initially clean Cu(111) with 1.5 H atoms added per nm², recoil ejection of CuH from the surface, outward-normal kick to the whole CuH group incl. shared ligands, 9 Cu-Cu and 2 H-Cu bonds to the surface, Cu 0.96 Å below the highest atom, 0.66 nm² cell, 0 K, single trajectory at 4.856 eV recoil / r²SCAN molecular dynamics / vertical displacement of CuH at 13.99 fs: 0.520 angstrom / vertical displacement of CuH at 29.39 fs: 1.07 angstrom / vertical displacement of CuH at 44.79 fs: 1.56 angstrom / vertical displacement of CuH at 62.39 fs: 2.05 angstrom / vertical displacement of CuH at 82.19 fs: 2.51 angstrom / vertical displacement of CuH at 110.79 fs: 3.03 angstrom
amorphous In-Zn oxide (In:Zn = 1:2), O atom (bonded to 1 In and 4 Zn; 3.07 Å from the defect) at an O vacancy holding one H (charge +1; as H on metal; the missing O was bonded to 2 In and 2 Zn; nearest metals Zn at 1.9 Å, In at 2.1 Å, In at 2.2 Å, Zn at 2.7 Å and Zn at 3.4 Å) / r²SCAN (remark: such values missed their lab check; a learned potential made the glass; includes a lasting rearrangement of the glass; the sign means little, as η is near 1) / ¹⁷O quadrupole coupling C_Q (eQV_zz/h): -1.36 MHz / electric field gradient asymmetry parameter: 0.90
amorphous In-Ga-Zn oxide (In:Ga:Zn = 2:3:1), O atom (bonded to 2 In and 1 Ga; 2.80 Å from the defect) at an O vacancy (charge +2; the missing O was bonded to 2 Ga and 1 Zn; nearest metals Zn at 2.2 Å, In at 2.5 Å, Ga at 2.7 Å, Ga at 3.0 Å and Zn at 3.2 Å) / r²SCAN (remark: such values missed their lab check; a learned potential made the glass) / ¹⁷O quadrupole coupling C_Q (eQV_zz/h): 6.20 MHz / electric field gradient asymmetry parameter: 0.71
monolayer PtSe2 supported by a polar CuGaP2Se6 monolayer, PtSe2(√3×√3)/polar layer(1×1), interlayer twist 30°, polar layer strained to commensurability, its Cu-free face at the interface, its dipole away from the interface / optB86b-vdW (remark: not checked against measurements; sensitive to the choice of valence shells) / interlayer binding energy per unit area: 22.13 meV/Å² / vertical distance between the nearest atomic planes of adjacent layers: 2.960 angstrom
single Ga_N substitution in the top atomic plane of the N-terminated (10-11) surface of ε-TaN, off-site relaxation of Ga / rev-vdW-DF2 (remark: this method missed its lab check on pure metals; metastable, as the impurity lies lower away from the site) / substitution energy of Ga for N, Ga from gaseous GaH3 minus 3/2 H2, N returned to gaseous NH3 minus 3/2 H2: 0.32 eV / segregation energy relative to the equivalent site 4.8 Å below the surface (negative if this site is favored): -5.36 eV
uncovered (111) face of platinum, C atom (in CO; bonded to O, and to 3 Pt of the surface) of the adsorbed product of the step CCTBA → CO* + C11H10Co2O5* (CCTBA dissociates at its Co-C bond), 0.94 nm⁻² coverage / r²SCAN ΔSCF on r²SCAN+rVV10 geometries (remark: its lab check passed, but had no case like this; the program warned about the relaxation's electronic state; the product may have lower forms) / EB(C 1s) (EF = 0, calibrated to one experimental line): 285.74 eV
gas-phase formation of TaH3Br2 and SiH3Br from TaH2Br3 and SiH4 via ligand exchange / ωB97M-V//ωB97X-D3(BJ) / Eckart-barrier tunneling enhancement factor at the highest saddle point at 100 °C: 1 / Eckart-barrier tunneling enhancement factor at the highest saddle point at 200 °C: 1 / Eckart-barrier tunneling enhancement factor at the highest saddle point at 300 °C: 1 / Eckart-barrier tunneling enhancement factor at the highest saddle point at 400 °C: 1
a Ge dangling bond (backed by three Ge) near the interface of HfO2 on Ge(001), 0.7 Å into the Ge from interface 2, the lower (001) face of Ge against HfO2, total charge +1, reaction: Ge-H → bare Ge + H in a nearby bond / r²SCAN + harmonic transition-state theory (remark: one path at one site in one model; an end point may not be fully relaxed; the path dips below its end; a carrier stays in the bands, so the reacting atoms have another charge; only H's modes are counted; no tunnelling; not checked against measurements) / kr,H/kr,D at 125 °C: 1.8 / kr,H/kr,D at 400 °C: 1.6
O vacancy in amorphous In2O3 (in cells of 150 atoms), site mean / HSE06 (relaxed in HSE06) (remark: a learned potential made the glass; not checked against measurements; the RPA puts such levels lower in energy; only 11 of 24 sites gave a value; leaves out sites that trap nothing, so probably too deep for the whole film; some of its traps are shallow in r2SCAN, and may ionise in a larger cell) / E_CBM − E(+2/0) with both charge states at the same site: -0.72 eV
Hf-doped MgZnO2 (Pmc2₁) with 3.12% of the Mg sites replaced by Hf (6.6×10²⁰ cm⁻³), ordered alloy, periodically repeated neutral dopants, lattice constants fixed at the undoped r2SCAN values, no SOC / r²SCAN (remark: not checked against measurements) / zone-folding-corrected Fermi velocity ratio vF(doped)/vF(undoped band): 1 / unfolded spectral weight at the Fermi level: 96 % / Hf-derived fraction of the band at the Fermi level EF: 1.0 % / pre-doping band weight on the replaced atom at EF: 0.3 %
Ga-Zn-O in the amorphous phase (Ga:Zn at. ratio 1:2), O atom (bonded to 1 Ga and 3 Zn; 2.87 Å from the defect) at an O vacancy holding one H (charge +1; as H on metal; the missing O was bonded to 1 Ga and 2 Zn; nearest metals Ga at 1.7 Å, Zn at 2.0 Å, Zn at 2.1 Å, Ga at 3.0 Å and Zn at 3.4 Å) / LAK on r²SCAN geometries (remark: such values missed their lab check; a learned potential made the glass) / ¹⁷O quadrupole coupling C_Q (eQV_zz/h): -2.50 MHz
amorphous Ga-Zn oxide (Ga:Zn = 1:1), Ga atom (bonded to 4 O; 3.65 Å from the defect) at an O vacancy holding two H (charge 0; as two H on metals; the missing O was bonded to 2 Ga and 1 Zn; nearest metals Ga at 1.7 Å, Ga at 2.9 Å, Ga at 3.1 Å, Zn at 3.6 Å and Ga at 3.7 Å) / HSE06 on r²SCAN geometries (remark: such values missed their lab check; a learned potential made the glass; includes a lasting rearrangement of the glass) / ⁷¹Ga quadrupole coupling constant (C_Q): -14.9 MHz